Relaxed structures from a DFT study of P on S's site at the S core of the 30° Shockley partial in ZnS (F-43m)

They can include metastable forms and reference structures, such as a clean host or a free molecule. Learned potentials proposed many of the starting structures, and made any amorphous part.

The defect in the dipole's cell (PS287Zn288, charge +3), relaxed in r2SCAN:
576
Lattice="20.4859 -18.6917 0.9476 19.2474 18.6917 -1.1336 0 0 15.2456" pbc="T T T"
Zn 12.67 9.688 -0.462
Zn 25.898 9.761 -0.528
S 12.695 12.037 -0.461
S 25.905 12.087 -0.486
S 21.544 5.832 -0.363
Zn 17.095 6.568 -0.363
Zn 23.726 6.637 -0.424
S 17.09 8.905 -0.398
S 23.711 8.961 -0.442
Zn 19.292 9.701 -0.394
S 19.314 12.037 -0.377
Zn 14.914 12.8 -0.388
Zn 21.511 12.836 -0.406
Zn 21.609 3.507 -0.277
S 21.559 15.172 -0.344
Zn 17.183 15.934 -0.303
S 24.019 -0.399 -0.07
Zn 19.628 0.386 -0.09
Zn 26.152 0.442 -0.103
S 22.011 -3.502 0.101
Zn 17.598 -2.748 0.106
Zn 24.206 -2.736 0.117
Zn 13.113 0.363 0.088
S 15.416 -3.547 0.186
S 28.754 -3.439 0.219
Zn 15.467 -5.879 0.263
Zn 28.74 -5.821 0.305
S 13.279 -6.675 0.366
Zn 11.115 -2.859 0.525
Zn 30.995 -2.775 0.54
Zn 8.86 -5.861 0.557
S 8.877 -3.519 0.643
S 35.448 -3.547 0.627
Zn 4.502 -2.709 0.733
S 4.613 -0.371 0.821
S 31.183 -0.399 0.811
S 37.787 -0.417 0.757
Zn 35.614 0.377 0.804
Zn 8.922 0.494 0.847
Zn 2.426 0.413 0.893
S 35.751 2.707 0.985
S 9.256 2.773 1.147
Zn 4.814 3.537 1.065
Zn 31.469 3.599 1.115
S 31.443 5.897 1.185
Zn 7.1 6.632 1.219
P 10.946 -0.589 1.266
Zn 29.257 0.629 1.317
S 29.252 2.875 1.348
Zn 11.527 3.417 1.443
S 11.55 5.765 1.405
Zn 27.011 6.679 1.356
S 27.002 8.989 1.369
Zn 24.795 12.85 1.428
S 24.841 5.857 1.48
Zn 13.763 6.555 1.494
Zn 20.425 6.605 1.541
S 13.774 8.9 1.451
S 20.405 8.933 1.511
Zn 15.984 9.682 1.504
Zn 22.598 9.728 1.469
S 16.01 12.024 1.517
S 22.606 12.058 1.493
Zn 18.218 12.813 1.533
S 16.104 2.692 1.606
S 22.723 2.717 1.638
Zn 18.306 3.49 1.633
Zn 24.878 3.541 1.557
S 18.228 5.815 1.55
S 18.271 15.152 1.596
Zn 20.475 15.959 1.573
S 20.718 -0.402 1.841
S 27.324 -0.381 1.829
Zn 16.418 0.388 1.83
Zn 22.891 0.395 1.819
S 14.261 -0.476 1.918
S 23.088 -15.947 2.013
S 18.693 -3.512 2.026
S 25.36 -3.482 2.041
Zn 20.885 -2.733 1.995
Zn 18.709 -15.18 2.058
S 18.766 -12.849 2.131
S 25.371 -12.821 2.099
Zn 20.969 -12.056 2.097
S 20.99 -9.721 2.124
Zn 23.193 -8.941 2.122
S 23.19 -6.599 2.094
Zn 18.759 -5.848 2.105
Zn 25.393 -5.834 2.126
Zn 14.357 -2.821 2.114
Zn 27.57 -2.747 2.088
Zn 14.41 -12.049 2.219
S 27.619 -9.714 2.179
Zn 16.59 -8.957 2.18
S 16.561 -6.626 2.176
S 29.852 -6.604 2.229
S 14.389 -9.732 2.268
Zn 29.835 -8.966 2.276
Zn 12.189 -6.035 2.311
S 12.235 -3.734 2.325
Zn 9.959 -8.967 2.395
S 9.954 -6.648 2.445
Zn 32.078 -5.879 2.388
S 32.117 -3.52 2.449
Zn 34.357 -2.773 2.535
Zn 7.746 -2.726 2.545
S 5.569 -3.512 2.629
S 7.744 -0.381 2.662
S 34.49 -0.426 2.698
Zn 32.359 0.425 2.739
Zn 38.895 0.387 2.669
S 1.349 -0.393 2.805
Zn 5.599 0.453 2.767
Zn 34.699 3.516 2.9
S 32.483 2.736 3.004
S 5.907 2.764 2.984
Zn 8.138 3.529 3.055
S 8.205 5.855 3.14
Zn 30.344 6.668 3.107
S 10.455 8.925 3.248
Zn 28.114 3.637 3.267
S 28.135 5.927 3.25
Zn 10.437 6.572 3.294
Zn 12.67 9.686 3.35
Zn 25.893 9.754 3.286
S 25.895 12.077 3.321
S 11.021 -0.611 3.411
S 12.752 2.651 3.386
S 14.899 5.797 3.41
S 21.542 5.83 3.449
Zn 23.724 6.633 3.389
S 17.095 8.916 3.414
S 23.707 8.956 3.369
Zn 19.297 9.705 3.418
S 12.695 12.036 3.35
S 19.314 12.04 3.435
Zn 14.914 12.799 3.422
Zn 21.511 12.836 3.407
S 26 2.748 3.467
Zn 14.965 3.47 3.491
Zn 21.606 3.505 3.536
Zn 17.108 6.582 3.451
S 21.557 15.171 3.471
Zn 17.183 15.934 3.508
S 19.424 2.708 3.555
S 24.019 -0.399 3.738
Zn 19.614 0.386 3.74
Zn 26.151 0.442 3.706
S 17.429 -0.409 3.78
Zn 13.157 0.39 3.768
Zn 21.993 -15.166 3.926
S 22.01 -3.502 3.911
Zn 17.601 -2.74 3.934
Zn 24.206 -2.736 3.929
S 19.788 -15.97 3.956
S 22.064 -12.832 3.999
Zn 17.683 -12.064 4.045
Zn 24.27 -12.048 4.009
S 24.304 -9.706 4.03
Zn 19.887 -8.951 4.031
S 19.869 -6.615 4.01
S 26.526 -6.581 4.043
Zn 22.067 -5.841 3.994
S 15.419 -3.534 4.045
S 28.754 -3.439 4.031
S 15.479 -12.854 4.113
S 17.687 -9.734 4.079
Zn 26.512 -8.934 4.078
Zn 15.463 -5.87 4.092
Zn 28.74 -5.821 4.118
Zn 11.068 -2.929 4.142
Zn 13.293 -8.989 4.199
S 13.278 -6.67 4.242
S 11.077 -9.713 4.29
Zn 8.845 -5.867 4.359
S 8.853 -3.53 4.411
S 35.449 -3.548 4.438
Zn 30.995 -2.774 4.353
Zn 8.935 0.431 4.472
Zn 4.501 -2.717 4.555
S 31.183 -0.399 4.623
S 37.786 -0.417 4.566
Zn 35.614 0.379 4.614
S 4.603 -0.381 4.683
Zn 2.421 0.412 4.733
S 35.751 2.708 4.797
S 9.324 2.682 4.933
Zn 4.807 3.537 4.896
Zn 31.467 3.597 4.927
S 31.443 5.895 4.998
Zn 7.096 6.637 5.041
Zn 29.255 0.627 5.13
S 29.25 2.873 5.16
S 11.555 5.757 5.213
Zn 27.015 6.686 5.167
S 27.009 8.996 5.18
Zn 24.804 12.859 5.241
Zn 11.581 3.405 5.25
S 24.845 5.859 5.291
Zn 13.767 6.556 5.306
S 13.774 8.901 5.263
S 20.406 8.934 5.322
Zn 15.984 9.683 5.317
Zn 22.599 9.732 5.281
S 16.009 12.025 5.329
S 22.612 12.062 5.304
Zn 18.216 12.812 5.345
S 16.094 2.694 5.42
S 22.726 2.718 5.449
Zn 18.298 3.483 5.449
Zn 24.881 3.543 5.368
S 18.228 5.812 5.363
Zn 20.424 6.604 5.353
S 18.267 15.151 5.408
Zn 20.471 15.954 5.387
S 20.73 -0.403 5.649
S 27.321 -0.381 5.64
Zn 22.899 0.397 5.629
S 14.07 -0.419 5.741
Zn 16.282 0.377 5.661
S 23.084 -15.948 5.83
S 18.702 -3.515 5.842
Zn 20.89 -2.735 5.809
Zn 18.709 -15.179 5.869
S 18.765 -12.848 5.943
S 25.37 -12.821 5.918
Zn 20.968 -12.056 5.909
S 20.989 -9.72 5.936
Zn 23.193 -8.94 5.933
S 23.189 -6.598 5.905
Zn 18.764 -5.849 5.918
Zn 25.392 -5.834 5.938
S 25.358 -3.482 5.853
Zn 14.282 -2.753 5.924
Zn 27.569 -2.747 5.9
Zn 14.412 -12.06 6.033
S 27.619 -9.712 5.992
Zn 16.596 -8.959 5.994
S 16.571 -6.631 5.99
S 29.853 -6.604 6.04
S 14.4 -9.747 6.086
Zn 29.836 -8.966 6.088
Zn 12.144 -5.857 6.126
S 12.09 -3.508 6.125
Zn 9.967 -8.942 6.206
Zn 32.08 -5.879 6.199
S 9.949 -6.62 6.254
S 32.118 -3.52 6.26
Zn 34.359 -2.773 6.347
S 5.603 -3.5 6.438
Zn 7.803 -2.728 6.361
S 7.979 -0.389 6.439
S 34.493 -0.426 6.51
Zn 38.883 0.389 6.483
S 1.33 -0.399 6.623
Zn 5.765 0.411 6.56
Zn 32.361 0.426 6.551
Zn 34.7 3.516 6.715
S 5.945 2.74 6.782
S 32.484 2.736 6.816
Zn 8.176 3.491 6.841
S 8.217 5.831 6.936
Zn 30.344 6.673 6.916
Zn 28.113 3.638 7.078
S 28.136 5.928 7.062
Zn 10.442 6.569 7.102
S 10.456 8.923 7.058
Zn 25.891 9.75 7.096
S 25.889 12.069 7.135
S 12.737 2.652 7.21
S 14.898 5.794 7.223
Zn 23.725 6.632 7.2
S 17.095 8.916 7.225
S 23.706 8.954 7.18
Zn 12.67 9.687 7.161
Zn 19.297 9.706 7.229
S 12.695 12.037 7.162
S 19.316 12.041 7.246
Zn 14.914 12.8 7.235
Zn 21.514 12.838 7.217
S 26 2.748 7.28
Zn 14.951 3.46 7.308
Zn 21.608 3.505 7.346
S 21.543 5.83 7.26
Zn 17.105 6.581 7.262
S 21.564 15.172 7.279
Zn 17.185 15.933 7.323
S 19.428 2.709 7.365
Zn 19.61 0.386 7.533
Zn 26.15 0.443 7.519
S 17.43 -0.409 7.552
S 24.017 -0.398 7.552
Zn 21.99 -15.166 7.741
S 22.01 -3.501 7.726
Zn 17.576 -2.738 7.733
Zn 24.205 -2.735 7.741
Zn 13.006 0.369 7.684
S 19.785 -15.97 7.768
S 22.062 -12.832 7.811
Zn 24.267 -12.043 7.822
S 24.304 -9.704 7.842
Zn 19.888 -8.95 7.845
S 19.869 -6.615 7.826
Zn 22.067 -5.84 7.807
S 15.391 -3.526 7.82
S 28.754 -3.44 7.842
S 15.48 -12.853 7.931
Zn 17.684 -12.063 7.858
S 17.688 -9.733 7.895
Zn 26.513 -8.934 7.891
S 26.527 -6.581 7.854
Zn 15.454 -5.857 7.89
Zn 28.741 -5.822 7.929
Zn 13.286 -8.968 7.986
S 13.264 -6.648 8.001
S 11.075 -9.708 8.098
Zn 11.022 -2.828 8.111
Zn 8.839 -5.875 8.18
Zn 30.995 -2.775 8.163
S 8.831 -3.554 8.254
S 35.45 -3.547 8.251
Zn 4.512 -2.714 8.358
S 11.021 -0.553 8.424
S 4.632 -0.376 8.447
S 31.182 -0.399 8.433
S 37.788 -0.418 8.384
Zn 8.949 0.423 8.439
Zn 35.615 0.376 8.428
Zn 2.444 0.409 8.52
S 35.752 2.705 8.608
Zn 4.824 3.529 8.688
Zn 31.468 3.603 8.738
S 9.291 2.719 8.766
S 31.443 5.901 8.808
Zn 7.107 6.622 8.838
Zn 29.256 0.631 8.94
S 29.252 2.876 8.971
S 11.554 5.766 9.028
Zn 27.012 6.68 8.979
S 27.003 8.989 8.992
Zn 11.552 3.41 9.059
S 24.842 5.856 9.103
Zn 13.766 6.559 9.116
S 13.775 8.905 9.075
S 20.407 8.936 9.134
Zn 15.986 9.685 9.127
Zn 22.599 9.73 9.092
S 16.013 12.027 9.14
S 22.607 12.059 9.117
Zn 24.797 12.853 9.051
S 16.113 2.703 9.23
Zn 24.878 3.54 9.181
S 18.233 5.821 9.173
Zn 20.429 6.608 9.164
Zn 18.221 12.815 9.156
S 18.277 15.154 9.22
Zn 20.485 15.959 9.198
S 22.722 2.717 9.262
Zn 18.308 3.494 9.258
Zn 22.887 0.395 9.44
S 14.232 -0.43 9.545
S 20.714 -0.4 9.46
S 27.324 -0.38 9.451
Zn 16.378 0.387 9.465
S 23.095 -15.95 9.634
S 18.685 -3.509 9.646
Zn 20.877 -2.731 9.617
Zn 18.71 -15.182 9.682
S 25.376 -12.827 9.72
Zn 20.969 -12.057 9.721
S 20.992 -9.722 9.747
Zn 23.194 -8.941 9.745
S 23.191 -6.599 9.716
Zn 18.754 -5.843 9.726
Zn 25.394 -5.833 9.749
S 25.36 -3.481 9.663
Zn 14.301 -2.757 9.736
Zn 27.571 -2.747 9.711
S 18.767 -12.851 9.754
Zn 14.408 -12.04 9.842
S 27.622 -9.722 9.799
Zn 16.588 -8.949 9.802
S 16.557 -6.62 9.796
S 14.386 -9.722 9.89
Zn 29.837 -8.971 9.899
S 29.853 -6.607 9.852
Zn 12.169 -5.946 9.935
S 12.166 -3.646 9.945
Zn 9.96 -8.956 10.019
Zn 32.079 -5.881 10.011
S 9.95 -6.641 10.068
S 32.117 -3.521 10.072
Zn 34.358 -2.774 10.158
Zn 7.766 -2.718 10.174
S 5.579 -3.511 10.255
S 7.813 -0.383 10.296
S 34.489 -0.426 10.321
Zn 38.904 0.386 10.293
S 1.359 -0.393 10.429
Zn 5.664 0.433 10.386
Zn 32.358 0.426 10.361
Zn 34.699 3.516 10.522
S 32.483 2.736 10.626
S 5.92 2.755 10.6
Zn 8.154 3.506 10.658
Zn 30.345 6.673 10.73
S 8.211 5.842 10.755
Zn 28.114 3.639 10.89
S 28.136 5.929 10.874
Zn 10.439 6.568 10.915
S 10.456 8.923 10.872
Zn 25.892 9.753 10.908
S 25.892 12.073 10.946
S 12.758 2.671 11.011
S 14.903 5.804 11.033
Zn 23.724 6.633 11.012
S 17.098 8.92 11.037
S 23.706 8.956 10.993
Zn 12.67 9.685 10.973
Zn 19.3 9.708 11.041
S 12.695 12.036 10.974
Zn 14.914 12.799 11.046
Zn 21.516 12.839 11.031
S 26.001 2.749 11.091
Zn 14.963 3.474 11.105
S 21.542 5.831 11.073
Zn 17.11 6.586 11.071
S 19.318 12.043 11.059
S 21.569 15.174 11.097
Zn 17.184 15.934 11.13
S 19.424 2.71 11.181
Zn 21.606 3.506 11.16
Zn 26.151 0.443 11.328
S 11.01 -0.561 11.443
S 17.435 -0.407 11.402
S 24.019 -0.399 11.359
Zn 13.089 0.382 11.394
Zn 19.614 0.387 11.362
Zn 21.998 -15.17 11.547
S 22.009 -3.502 11.529
Zn 24.205 -2.736 11.55
S 19.792 -15.971 11.578
S 22.066 -12.834 11.621
Zn 24.273 -12.05 11.628
S 19.869 -6.615 11.629
Zn 22.067 -5.84 11.615
S 15.398 -3.524 11.65
Zn 17.584 -2.737 11.551
S 15.479 -12.853 11.732
Zn 17.683 -12.064 11.666
S 17.687 -9.734 11.697
S 24.305 -9.708 11.652
Zn 19.887 -8.95 11.652
Zn 26.513 -8.935 11.695
S 26.527 -6.582 11.664
Zn 15.454 -5.856 11.708
Zn 28.74 -5.822 11.739
S 28.754 -3.439 11.654
Zn 13.287 -8.966 11.814
Zn 11.036 -2.826 11.816
S 11.076 -9.707 11.913
S 13.266 -6.645 11.851
Zn 8.841 -5.866 11.981
Zn 30.995 -2.775 11.975
S 8.843 -3.544 12.052
S 35.45 -3.548 12.061
Zn 4.518 -2.715 12.18
S 31.182 -0.399 12.245
S 37.787 -0.417 12.186
Zn 9.029 0.409 12.162
Zn 35.615 0.379 12.235
S 4.631 -0.378 12.304
Zn 2.443 0.409 12.353
S 35.752 2.708 12.418
Zn 4.813 3.533 12.507
Zn 31.467 3.597 12.549
S 9.298 2.706 12.571
S 31.443 5.895 12.619
Zn 7.097 6.639 12.648
Zn 29.255 0.627 12.752
S 29.251 2.873 12.783
Zn 11.544 3.4 12.843
S 11.554 5.755 12.843
Zn 27.015 6.687 12.791
S 27.01 8.998 12.804
S 24.846 5.861 12.915
Zn 13.764 6.553 12.925
S 13.774 8.898 12.888
S 20.407 8.935 12.946
Zn 15.983 9.682 12.939
Zn 22.6 9.734 12.903
S 22.617 12.066 12.929
Zn 24.809 12.866 12.862
S 16.087 2.689 13.045
Zn 24.882 3.545 12.992
S 18.225 5.81 12.986
Zn 20.422 6.604 12.976
S 16.009 12.024 12.952
Zn 18.216 12.812 12.967
S 18.268 15.151 13.03
Zn 20.471 15.955 13.007
S 22.727 2.719 13.073
Zn 18.293 3.481 13.072
S 20.737 -0.404 13.27
S 27.32 -0.381 13.262
Zn 16.302 0.372 13.282
Zn 22.904 0.398 13.251
Zn 20.89 -2.735 13.427
S 14.096 -0.425 13.388
S 23.089 -15.949 13.451
Zn 18.711 -15.18 13.49
S 25.372 -12.823 13.536
Zn 20.969 -12.056 13.529
S 23.188 -6.599 13.526
Zn 18.764 -5.851 13.535
S 18.702 -3.518 13.454
S 25.358 -3.482 13.474
Zn 14.292 -2.758 13.546
Zn 27.569 -2.748 13.521
S 18.766 -12.848 13.564
S 20.99 -9.72 13.557
S 27.619 -9.71 13.611
Zn 16.597 -8.961 13.61
Zn 23.193 -8.941 13.554
S 16.571 -6.634 13.599
Zn 25.392 -5.835 13.559
Zn 14.412 -12.061 13.65
S 14.4 -9.747 13.694
Zn 29.836 -8.966 13.709
S 29.853 -6.603 13.663
Zn 9.968 -8.942 13.83
Zn 12.147 -5.861 13.752
Zn 32.079 -5.879 13.822
S 12.1 -3.514 13.774
S 9.952 -6.618 13.879
S 32.118 -3.52 13.883
Zn 34.359 -2.772 13.969
Zn 7.819 -2.714 13.987
S 5.617 -3.492 14.073
S 7.992 -0.371 14.114
S 34.493 -0.425 14.131
Zn 38.883 0.39 14.102
S 1.33 -0.397 14.237
Zn 5.771 0.418 14.192
Zn 32.361 0.425 14.172
Zn 34.7 3.516 14.335
S 5.934 2.748 14.408
S 32.484 2.736 14.438
Zn 8.15 3.528 14.449
Zn 30.344 6.667 14.539
S 8.208 5.858 14.558
Zn 28.114 3.637 14.701
S 28.135 5.926 14.685
Zn 10.437 6.575 14.722
S 10.456 8.927 14.682
S 12.692 2.6 14.847
S 14.882 5.77 14.847
S 26 2.748 14.903
Zn 14.933 3.437 14.927
S 19.428 2.708 14.988
S 17.451 -0.418 15.173
S 19.786 -15.968 15.39
Zn 21.991 -15.165 15.359
S 22.063 -12.831 15.432
Zn 24.268 -12.043 15.44
S 19.868 -6.615 15.446
Zn 22.067 -5.842 15.428
S 15.479 -12.853 15.549
Zn 17.684 -12.064 15.479
S 17.687 -9.734 15.514
S 24.303 -9.703 15.463
Zn 19.888 -8.951 15.466
Zn 26.512 -8.933 15.511
S 26.526 -6.58 15.476
Zn 13.293 -8.993 15.602
S 11.076 -9.714 15.72
